Computed values

slab model of the orthorhombic Pbcn Hf0.5Zr0.5O2 (111) surface (free-standing, 5 cation layers), bare slab biaxially strained by -1.5%, Hf and Zr on alternating cation planes, indices based on a 4.9 × 5.7 × 5.2 Å unit cell by PBEsol on r²SCAN+rVV10 geometries (remark: not checked against measurements) => energy of the equally strained crystal that it was cut from relative to the bulk monoclinic (P21/c) phase without strain 158.9 meV per cation